DFT results

- ZrGaCd2 (I4/mmm): GGA-PBEsol volume 19.6 Å³/atom
- Zr4NiCu (Cmmm), same cell size and shape as Zr4PdCu: AM05 density of states within about 0.2 eV of the Fermi level 0.823 states/eV per atom